First-principles data

DFT (LDA) run on MgGa₂Te₄ (space group R-3m, no. 166), neutral Te-on-Mg antisite defect, 28-atom cell, chemical potentials of the pure elements (remark: doubtful: it includes the strain energy of another functional's geometry) finished: formation energy = 2.56 eV
DFT-PBEsol run on Ti5O (space group C2/c), neutral O vacancy, 36-atom cell, Ti-rich finished: formation energy = 0.12 eV
r2SCAN+rVV10 run on Cd₄HgSSe₄ (space group Imm2, no. 44), neutral Se self-interstitial, 30-atom cell, chemical potentials of the pure elements finished: formation energy = 1.39 eV
MACE-MPA-0 (machine-learned potential) run on BaRuSbO₆ (space group P312, no. 149), neutral Ru self-interstitial, 27-atom cell, chemical potentials of the pure elements finished: formation energy = 2.52 eV
r2SCAN+D3(BJ) run on CuAlF₆ (space group R-3, no. 148), neutral Al-site vacancy, 32-atom cell, chemical potentials of the pure elements (remark: doubtful: it includes the strain energy of another functional's geometry) finished: formation energy = 18.13 eV
MACE-MPA-0 (machine-learned potential) run on ZrRhPdAl (space group I-4m2, no. 119), neutral Pd-on-Rh antisite defect, 32-atom cell, chemical potentials of the pure elements finished: formation energy = 0.24 eV
PET-MAD-S 1.6 (machine-learned potential) run on ScPdSn (space group P-62c, no. 190), neutral Sn-site vacancy, 36-atom cell, chemical potentials of the pure elements finished: formation energy = 2.26 eV
DFT-r2SCAN run on HfNiAuAl (space group P-3m1, no. 164), neutral Hf-site vacancy, 32-atom cell, chemical potentials of the pure elements finished: formation energy = 3.38 eV